monoclinic Al6NAsSb4 [C2], Bi_Sb defect (site 1 of 4), on 1 of 16 sublattice sites by HSE06 => substitution energy E_sub 0.71 eV
CsCrI3 [Pbcn] by HSEsol (remark: doubtful) => computed largest eigenvalue gap in the neighborhood of the Fermi level 1.254 eV, computed electronic gap between occupied and empty levels 1.254 eV
Zr2Sn2PtS10 [P-3m1] by optB88-vdW => computed largest eigenvalue gap in the neighborhood of the Fermi level 0.673 eV, computed electronic gap between occupied and empty levels 0.673 eV
tetragonal ScNi4As2 [P42/mnm], Y_Sc defect, on 1 of 4 sublattice sites by r2SCAN => DOS within ~0.4 eV of EF 0.712 states/eV per atom
YNiCu [Pmma] by MACE-MPA-0 (machine-learned potential) (remark: without LO-TO splitting) => highest-frequency Γ mode without LO–TO splitting 221 cm-1
In5GaP4As2 [Cm] by MACE-MPA-0 (machine-learned potential) => shear modulus (VRH average) 27.18 GPa, Hill-averaged Young's modulus 71.51 GPa, Voigt-Reuss-Hill Poisson ratio ν_VRH 0.316, calculated Vickers hardness (empirical relation) 4.104 GPa, longitudinal wave speed cL in a polycrystal 4.598 km/s, transverse sound velocity vt of the polycrystalline aggregate 2.387 km/s
1T-tantalum carbosulfide, atomically thin sheet, thickness 1 layer by r2SCAN+D3(BJ) => formation energy from the elements -1.08 eV per atom
tetragonal WIrRhAl [I4/mmm] by MS-PBEl => mean atomic volume 14.0 Å³/atom